Computed values

compound	space group	system	theory	remark	result
clean C54-TiSi2(001) surface	-	MoCl5 adsorbed on a full inhibitor layer of butanethiol (bound by BuSH → C4H9S* + H*; 5.1 per nm²), less one molecule per cell,, lateral cell area: 1.57 nm²	transition-state theory on rev-vdW-DF2//r2SCAN+rVV10	not checked against measurements; the slab has a lower form; with estimated vibrations	E_a(molecular desorption, 400 °C) in the Arrhenius rate law 1.57 eV; base-10 logarithm of the rate constant for desorption of the intact molecule in s⁻¹ at 250 °C 2.3; base-10 logarithm of the rate constant for desorption of the intact molecule in s⁻¹ at 400 °C 5.7; base-10 logarithm of the rate constant for desorption of the intact molecule in s⁻¹ at 550 °C 7.8
β-Si3N4(0001) with 6.0 NH2 and 6.0 NH per nm²	-	band of the rock of CH3 bonded to N (the 2nd highest in wavenumber of 4 such; one mode per cell) at the reacting site after the step N-H* + SiMe3(NMe2) → N-SiMe2(NMe2)* + CH4, 1.5 nm² cell	PBEsol	such values missed their lab check in r2SCAN+rVV10; the product may have lower forms	harmonic wavenumber 1117 cm⁻¹
initially unpassivated InP(110) with hydrogen adsorbed to an areal density of 5.4 atoms/nm²	-	removal of one surface atom as InH(g), lateral cell area of 1.47 nm²	rev-vdW-DF2//r2SCAN+rVV10	not checked against measurements; an upper bound	E_rem, lowest value among the sites found, any ligands sourced from the surface 3.57 eV
polar orthorhombic (Pca21) ZrO2 with Ca on 3.12% of the cation sites and compensating vacancies on 1.56% of the O sites	-	clamped to the polar phase's (111) plane at +3% biaxial strain, in its own lowest orientation, one quasi-random Zr31CaO63 cell	r2SCAN+rVV10	not checked against measurements	energy difference from the polar Pca2_1 film, E − E_film(Pca2_1) 0.0 meV per formula unit
diamond cubic Si	Fd-3m	S on Si's site next to a vacancy of Si, net spin 1 μB at charge +1 and 0 μB at charge 0	HISS	the spin is unsure; this method missed its lab check	trap level E_t − E_v (+1/0) 0.91 eV; trap depth E_c − E_t (+1/0) 0.51 eV
tetragonal Hf0.5Zr0.5O2 in P42/nmc with La at 12.5% and Ce at 6.25% of the cation sites and O vacancies at 3.12% of the O sites for charge neutrality	-	zero stress, one Hf13Zr13La4Ce2O62 special quasirandom structure (SQS)	HSE06	the same calculation in r2SCAN+rVV10 missed its lab check; the tetragonal cell is distorted, and is tetragonal only on average	average low-frequency dielectric constant at constant strain 30.4; smallest principal component of the clamped static dielectric tensor 24.9; intermediate principal static κ at fixed strain 32.6; largest eigenvalue of the static dielectric tensor at fixed strain 33.7
sapphire (alumina)	-	Mg replacing Al, 0 charge state, S = 1/2, symmetry close to C1	r2SCAN on HSE06 geometries	-	N↑ − N↓ summed over all Al atoms -0.02 electrons; N↑ − N↓ summed over all Mg atoms 0.00 electrons; N↑ − N↓ summed over all O atoms 1.02 electrons
the reaction NbCl2* + H* → NbCl* + HCl* on Si-terminated NbSi2(10-12)	-	-	harmonic transition-state theory on optB88-vdW//rev-vdW-DF2	the same calculation in rev-vdW-DF2 missed its lab check on barriers; the surface itself rearranges	log10 of the forward reaction rate per site in s⁻¹ at unit coverages and 200 °C -3.0; log10 of the forward reaction rate per site in s⁻¹ at unit coverages and 300 °C 0.1; log10 of the forward reaction rate per site in s⁻¹ at unit coverages and 400 °C 2.2
NH2/NH3-terminated AlN(0001) (3:1, one adsorbate on each top Al atom)	-	reacted Si2Cl6 (split into Cl5H2NSi2 (with NH2 from the slab, with no bond to the surface) and Cl (on Al)), adsorbed at a surface density of 1.00 × 10¹⁴ per cm²	r2SCAN on r2SCAN+rVV10 geometries	the slab has an unscreened polarization field; other products may be lower	adsorption-induced vacuum level shift ΔE_vac (relative to the surface without adsorbate) 1.02 eV
isolated In atom on a suspended pristine 1T-ZrS2 monolayer	-	-	RPBE on r2SCAN+rVV10 geometries	the same calculation in r2SCAN+rVV10 missed its lab check; may not be converged	transition-state energy for penetration relative to the free atom 2.78 eV
solid Y(C12H19N2)(C5H5)2 (C12H19N2 has SMILES CC(C)N=C([N-]C(C)C)C1=CC=CC1)	-	molecular solid crystallizing in P21/c, primitive cell containing 4 formula units	rev-vdW-DF2	-	density 1.342 g cm⁻³; unique-axis cell parameter 29.072 Å
two H at a single O vacancy site in amorphous Ga Zn oxide with Ga and Zn in the atomic ratio 1:2	-	E_F − E_CBM = 0, vs. ½O2 and ½H2	DD-PBE0	a learned potential made the glass; not checked against measurements	σ of the defect formation energy E^f over all sampled sites for q = +2 0.66 eV; σ of the defect formation energy E^f over all sampled sites for q = 0 0.39 eV